Calculated properties

Q: What does LAK on r²SCAN geometries give for InGaZnO4 (R3m) containing 1.4×10²¹ cm⁻³ of Ge_Zn defects (11.1% of Zn sites) (crystal with Ga and Zn in separate layers, periodic array of neutral dopants, at the undoped r2SCAN lattice, no spin-orbit coupling) (remark: the same calculation in HSE06 missed its lab check)?
A: The E_F relative to the VB edge is 3.816 eV, the absorption-edge blueshift is 1.841 eV, the electron conductivity effective mass is 0.601 m_0 and the unscreened Drude plasma energy is 2.50 eV.

Task: estimate the scalar-relativistic r²SCAN result for the Ba–Ta pair (neutral atoms, isolated) (lowest electronic state found, classical scattering by the repulsive part of the potential, by centre-of-mass energy) (remark: not checked against measurements).
Answer: transport cross section at 100 eV 5.79 Å², transport cross section at 300 eV 3.75 Å², transport cross section at 1000 eV 2.15 Å² and transport cross section at 3000 eV 1.21 Å²

Q: What does r²SCAN+rVV10 give for a slab model of the monoclinic Hf0.5Zr0.5O2 (-101) surface (P21/c, free-standing, 8 cation layers) (Hf and Zr in alternate planes, with 1 H2O taken up on each face per 35 Å² cell) (remark: not checked against measurements; sensitive to the arrangement of H; the k-mesh can miss a band edge)?
A: The E_ea relative to the bulk conduction-band edge (mean of both sides) is 2.70 eV.

Task: estimate the ωB97M-V//ωB97X-D3(BJ) result for the gas-phase dissociation MgH(NHMe)⁺ → MgH⁺ + NHMe (remark: not checked against measurements).
Answer: energy change on dissociation at 0 K 2.37 eV

Q: What does ωB97M-V//r²SCAN+rVV10 give for atomic O adsorbed on bare monoclinic WO3(001) (coverage 0.92 per nm²) (remark: not checked against measurements)?
A: The adsorption energy (negative if bound) is -1.58 eV and the adsorption energy relative to ½ O2 is 1.09 eV.

Q: What does PBEsol ΔSCF on r²SCAN geometries give for the H–Ga complex (H_i–Ga_Al) in wurtzite aluminum nitride (charge +1, atom: Al with 4 N at 1.83 to 2.09 Å and 3 Al at 2.58 to 2.59 Å, 2.0 Å from the defect) (remark: such values missed their lab check, which had only other elements)?
A: The Al 2p binding energy shift with respect to the pristine bulk is 0.87 eV.

Task: estimate the DD-PBE0 on HSE06 geometries result for Sc on In's site in bixbyite In2O3 [Ia-3] (charge +1, spin 1/2, on the In site with 6 O at a mean 2.19 Å, about C1 symmetry, nucleus: Sc with 6 O at 2.06 to 2.21 Å, part of the defect, 2.19 Å from the atom with the most spin) (remark: not checked against measurements).
Answer: e²qQ/h of ⁴⁵Sc -21.4 MHz

Task: estimate the rev-vdW-DF2 result for the band of the antisymmetric C-H stretch of CH2 bonded to two C (mixed with the antisymmetric C-H stretch of CH2 bonded to C and Si; antisymmetric C-H stretch of CH3 bonded to C; one mode per cell) at the reacting site after the step N-H* + Si(nPr)Cl3 → N-Si(nPr)Cl2* + HCl on β-Si3N4(0001) with 6.0 NH2 and 6.0 NH per nm² (1.5 nm² cell) (remark: not checked against measurements; the product may have lower forms).
Answer: infrared band strength per cell for out-of-plane polarisation 0.3 km/mol

Task: estimate the a collision-limit estimate on r²SCAN-D4//PBE0-D3(BJ) result for the gas-phase reaction VFCl3 → VCl3 + F (remark: not checked against measurements).
Answer: maximum possible log10 k∞ at 200 °C, k∞ in s⁻¹ -35.9, maximum possible log10 k∞ at 300 °C, k∞ in s⁻¹ -26.7 and maximum possible log10 k∞ at 400 °C, k∞ in s⁻¹ -20.3

Q: What does one-shot HSE06 on r²SCAN+rVV10 orbitals and geometries give for a free-standing (101) film of 5 cation layers cut from tetragonal (P42/nmc) HfO2 (indexed on a 3.6 × 3.6 × 5.2 Å cell, with 2 × (O replaced by 2 F) on each face per 45 Å² cell) (remark: not checked against measurements; it may have no barrier to the lower form; only metastable; the k-mesh can miss a band edge)?
A: The E_vac − E_VBM averaged over both surfaces is 9.98 eV, the E_vac − E_CBM averaged over both faces is 3.37 eV and the computed band gap (counting any surface states) is 6.61 eV.

Q: What does HSE06 give for a Ge dangling bond back-bonded to three Ge atoms near the Al2O3/Ge(001) interface (0.5 Å into the Ge from interface 2, the lower (001) face of Ge against Al2O3) (remark: one site in one model; this method failed its lab check on Si and SiC)?
A: The vertical CTL (0 → -1) referenced to the Ge VBM is 0.45 eV, the energy gained by relaxing the defect in charge state -1 from the geometry of charge state 0 is 0.38 eV and the offset ΔQ of the potential energy minima in the configuration coordinate diagram, 0/-1 is 4.6 amu^½ Å.

Q: What does HISS give for chlorine substituting for oxygen in amorphous indium gallium zinc oxide (In:Ga:Zn = 1:1:2) (at an O site originally bonded to Ga at 1.88 Å, Zn at 2.02 Å, Zn at 2.07 Å, Zn at 2.08 Å) (remark: a learned potential made the glass; not checked against measurements; one site in one model; may include the glass's own relaxation)?
A: The (−1/+1) charge transition level below the CBM is -1.01 eV.

Q: What does r²SCAN-D4/SMD//B3LYP-D4 give for the NH3-assisted oxidation by H2O2 in water of the Si-Ge bond in a Si(GeH3)(OH)2-GeH3 cluster representing SiGe (3 further explicit waters, etchant at 1 mol/L, its parts already together, multistep oxidation) (remark: this method missed its lab check; ωB97M-V's barriers for Ge and SiGe are far above those from measured etch rates)?
A: The overall free-energy barrier ΔG‡ (25 °C, largest climb from the reactants or any earlier minimum) is 32.9 kJ mol⁻¹ and the log10 of the Eyring rate constant per bond (s⁻¹) at 25 °C and 1 M preassociated etchant is 7.0.

Task: estimate the a collision-limit estimate on r²SCAN-D4//PBE0-D3(BJ) with Lindemann falloff result for the gas-phase reaction W((CH3)3CN)2(N(CH3)2)2 → W((CH3)3CN)2(N(CH3)2) + N(CH3)2 (remark: not checked against measurements).
Answer: log₁₀ k_ub (s⁻¹), upper bound at T = 300 °C and p(N2) = 100 Pa -10.0

Task: estimate the ωB97X-D3(BJ) result for InF3 + SiH2 → In(SiH2F)F2 (insertion, gas phase).
Answer: separation in the product of the indium and fluorine atoms whose bond was cleaved 3.39 Å, In–F Mayer bond order in the product (broken bond) 0.00, r_In–Si (new bond, product geometry) 2.53 Å, In-Si Mayer BO (bond formed, product) 0.93, r_Si–F (new bond, product geometry) 1.60 Å and Si-F Mayer BO (bond formed, product) 1.09

Q: What does HSE06 give for an interstitial Cl atom (Cl_i) in ferroelectric lithium tantalate [R3c, No. 161]?
A: The nearest-neighbour distance d_NN of Cl (neighbour: O), charge +5 is 1.55 Å and the nearest-neighbour distance d_NN of Cl (neighbour: Li), charge -1 is 2.11 Å.

Task: estimate the rev-vdW-DF2 result for the reaction Ru(EtCp)* + O* → Ru(cyclo[C(CHCH3)CHCHCHCH])* + OH* on Ru(10-11) (remark: this method puts whole depositions too far uphill).
Answer: reaction energy with each species adsorbed separately 0.12 eV

Q: What does HSE06 on r²SCAN geometries give for an O atom (bonded to 1 In, 1 Ga and 1 Zn; 3.75 Å from the defect) at interstitial H (charge -1; as H on metal; nearest metals Ga at 1.7 Å, Zn at 1.7 Å, Ga at 3.0 Å, In at 3.3 Å and Ga at 3.4 Å) in non-crystalline InGaZnO4 (remark: such values missed their lab check; a learned potential made the glass; the structure isn't a minimum in HSE06; usually not the lowest form at this charge)?
A: The ¹⁷O C_Q is 5.02 MHz.

Q: What does CCSD(T)//ωB97X-D3(BJ) give for CBr2I → CBrI + Br (gas phase) (remark: not checked against measurements)?
A: The bond dissociation energy D_0 is 2.30 eV.

Task: estimate the rev-vdW-DF2 result for subsurface fluorine occupying an interstitial position in Cu(111) (the most weakly bound atom of an adsorbed layer of 9.9 F atoms/nm² (5 per cell), with the others left on the surface, most stable site 2.15 to 4.3 Å deep) (remark: a host atom moved far off its site; metastable, as a structure with a displaced host atom lies lower).
Answer: largest F-induced displacement of a host atom (all F atoms in the cell combined) 1.30 Å and total host strain energy E_strain from all F atoms in the cell 2.24 eV

Q: What does RPBE give for Sn_5/TiN(100) (clean surface) (lowest form found, unreacted with the surface) (remark: the same calculation in r2SCAN+rVV10 missed its lab check; a larger cell may hold a lower, longer shape; the program warned about an electronic state)?
A: The per-atom dissociation energy of the supported cluster into isolated adatoms is 0.45 eV, the E_(N−1) + E_1 − E_N (adsorbed clusters and isolated adatom) is 0.98 eV, the average energy per atom needed to remove all atoms of the cluster from the surface to vacuum as free atoms is 2.55 eV and the fragmentation energy, N → 3 + 2 atoms, both fragments adsorbed is 0.73 eV.

Task: estimate the HSE06//r²SCAN+rVV10 result for the reaction HF(g) → HF(surface, split or whole) on HF-treated MoO3(010) (alpha phase, bare before treatment, 3.1 molecules adsorbed per nm²) (1.29 nm² cell) (remark: not checked against measurements; the slab may be too thin).
Answer: mean reaction energy between zero coverage and this coverage -0.28 eV and mean reaction energy between 1.5 nm⁻² and this coverage -0.38 eV

Task: estimate the LAK on r²SCAN geometries result for an In atom (bonded to 6 O; to 5 O without the defect; 3.82 Å from the defect) at an O vacancy (charge +2; the missing O was bonded to 3 In and 1 Zn; nearest metals Zn at 2.1 Å, In at 2.2 Å, In at 2.5 Å, In at 2.7 Å and Zn at 3.4 Å) in amorphous In-Zn-O with In:Zn = 1:1 (remark: such values missed their lab check, which had only other elements; a learned potential made the glass).
Answer: ¹¹⁵In C_Q -291 MHz

Task: estimate the ωB97M-V//ωB97X-D3(BJ) result for the gas-phase dissociative electron attachment e⁻ + SiMe3(SH) → SiMe3 + SH⁻ (remark: not checked against measurements).
Answer: minimum energy thermochemically required for the reaction at 0 K 1.85 eV

Q: What does rev-vdW-DF2 give for *Mo(OH) → *MoO + *H on t-MoSi2(112) (tetragonal phase, Si-terminated) (remark: this method missed its lab check)?
A: The E_a from the adsorbed reactant is 1.32 eV.

Task: estimate the rev-vdW-DF2 result for subsurface hydrogen occupying an interstitial position in Pt(111) (2.1 H atoms/nm², most stable site up to 2.15 Å deep).
Answer: H vibrational frequency (lowest of three modes, frozen lattice) 519 cm⁻¹, H vib. freq. (fixed host, 2nd highest of 3 modes) 532 cm⁻¹ and ν_max(H) (highest of 3 modes, fixed host) 1302 cm⁻¹

Q: What does transition-state theory on r²SCAN+rVV10 give for HfCl4 adsorbed on a full inhibitor layer of 1,3-diisopropylimidazol-2-ylidene (bound by IiPr → C9H15N2* + ½ H2; 1.3 per nm²) on W (110), bare (1.48 nm² cell) (remark: not checked against measurements; with estimated vibrations)?
A: The Arrhenius activation energy E_a,des for desorption of the intact molecule, T = 250 °C is 2.30 eV, the log10 of the desorption prefactor of the molecularly adsorbed species in s⁻¹ at 250 °C is 18.3, the log10[k_des,mol (s⁻¹)] at 150 °C is -9.1, the log10[k_des,mol (s⁻¹)] at 250 °C is -3.9 and the log10[k_des,mol (s⁻¹)] at 350 °C is -0.3.

Q: What does r²SCAN ΔSCF on r²SCAN+rVV10 geometries give for a C atom (in a molecule with no bond to the surface; bonded to H and 2 N) of intact adsorbed imidazole on amorphous SiO2 bearing 4.1 OH groups per square nanometer (coverage 0.69 per nm²) (remark: not checked against measurements; one small patch, and a learned potential made the glass; the surface is metastable, as it has a lower form)?
A: The core-level C 1s binding-energy shift (relative to C bonded to H and 2 N in gaseous imidazole) is -0.09 eV, the initial-state part of the C 1s shift (relative to C bonded to H and 2 N in gaseous imidazole) is 0.77 eV and the final-state (screening) part of the C 1s shift (relative to C bonded to H and 2 N in gaseous imidazole) is -0.86 eV.

Q: What does rev-vdW-DF2 give for SiH3(NiPr2) adsorbed on a bare TiSi2 (C54) (001) slab (coverage 0.64 per nm², intact) (remark: the thin slab distorts; the surface is metastable, as it has a lower form; a bond of the surface opens)?
A: The shortest bond length between an Si atom of the adsorbate and an Ti atom of the surface is 2.62 Å.

Q: What does optB88-vdW on rev-vdW-DF2 geometries give for an ordered monolayer of the phosphonic acid C12H24F3O3P (R-PO(OH)2 → RPO3H* + H*, R = 12,12,12-trifluorododecyl, H* on a surface anion) on clean α-Al2O3(0001) surface (remark: this kind of calculation missed its lab check; at one density or more, includes a rearrangement of the surface; at one density or more, protons moved, so the layer isn't quite the equation's product)?
A: The grafting density giving the lowest per-molecule energy (of 2.56, 3.41 and 3.83) is 2.56 molecules/nm².

Task: estimate the r²SCAN + T-matrix and Boltzmann transport result for a substitutional Re impurity at the Ga site (Re_Ga) in zincblende gallium arsenide (neutral, 1e20 defects/cm³, 300 K, relaxation-time approximation) (remark: this method missed its lab check).
Answer: phonon frequency at 50% cumulative lattice thermal conductivity 1.6 THz and phonon MFP Λ at κ_cum/κ_L = 50% 140 nm

Task: estimate the HISS result for Ga_In point defect close to the interface of amorphous HfO2 on amorphous In2O3 (3.1 Å into the amorphous In2O3 from interface 1) (remark: one site in one model; shallow levels aren't counted).
Answer: stable charge state at the a-In2O3 VBM 2 e and stable charge state with the Fermi level at the conduction band minimum of a-In2O3 0.00 e